crystal  system  theory  remark  kinetic energy of the AlF(OH) centre-of-mass motion normal to the surface after 68.78 fs [eV]  kinetic energy of the AlF(OH) centre-of-mass motion normal to the surface after 85.72 fs [eV]  kinetic energy of the AlF(OH) centre-of-mass motion normal to the surface after 103.72 fs [eV]
a-Al₂O₃ with OH (reconstructed) + 0.9 HF nm⁻²  recoil ejection of AlF(OH) from the surface, kick along the outward normal to the group AlF(OH) as a whole, which has 2 Al-O bonds to the surface and whose Al lies 2.05 Å below the highest atom, 1.11 nm² cell at 0 K, one trajectory after a recoil of 16.22 eV  r2SCAN molecular dynamics  a learned potential made the glass  3.59  2.55  2.21